First-principles data

Compound, Symmetry, System, Method, Density of states within about 0.2 eV of the Fermi level [states/eV per atom], Mean Fermi velocity [10⁵ m/s], Energy relative to the unstrained cell [meV/atom], Shear stress [GPa]
indium vanadium selenide (InVSe2), "P-6m2, no. 187", "+2.25% shear, axes [0001] and [1-100]", HSE06, 0.393, 4.611, 0.492, 0.323